{"formula": "Ba3Ga4O9", "sg": "P-1", "xc": "Boltzmann equation in r2SCAN", "off-diagonal share of the lattice thermal conductivity at 300 K from r2SCAN Boltzmann transport [%]": 24.61, "ratio of κL in the most conductive direction to that in the least conductive at 300 K (Boltzmann transport, r²SCAN)": 1.24, "minimum principal component of κph(300 K) from the BTE at the r²SCAN level [W m-1 K-1]": 1.39, "average phonon linewidth-to-frequency ratio at 300 K from the Boltzmann transport equation with r2SCAN [%]": 3.24, "κl,avg at T = 300 K (r²SCAN) [W m-1 K-1]": 1.51}
{"formula": "SrGeSe2", "sg": "Pmc21", "xc": "Boltzmann equation in r2SCAN", "off-diagonal share of the lattice thermal conductivity at 300 K from r2SCAN Boltzmann transport [%]": 7.00, "ratio of κL in the most conductive direction to that in the least conductive at 300 K (Boltzmann transport, r²SCAN)": 1.98, "minimum principal component of κph(300 K) from the BTE at the r²SCAN level [W m-1 K-1]": 1.27, "average phonon linewidth-to-frequency ratio at 300 K from the Boltzmann transport equation with r2SCAN [%]": 2.30, "lattice thermal conductivity (κxx + κyy + κzz)/3 at 300 K (r2SCAN, BTE) [W m-1 K-1]": 1.88}